cubic Li2MgPb (Fm-3m, no. 225) by r²SCAN => calculated bandgap 0.0 eV
orthorhombic BH4P (Amm2, no. 38) by r2SCAN+rVV10 => calculated bandgap 5.1 eV
rhombohedral rubidium tin iodide (R3c, no. 161) by HSE => calculated bandgap 1.2 eV
rhombohedral BaKNa3P2 (R3m, no. 160) by HSE => calculated bandgap 1.5 eV
tetragonal HLiPt (P4/mmm, no. 123) by vdW-DF-cx => calculated bandgap 0.0 eV
cubic Ba2NbO6Sn (Fm-3m, no. 225) by r²SCAN => calculated bandgap 0.5 eV
orthorhombic LaPd5 (Cmmm, no. 65) by r²SCAN => calculated bandgap 0.0 eV
ScI3 (P63/mcm) by HSE => calculated bandgap 2.1 eV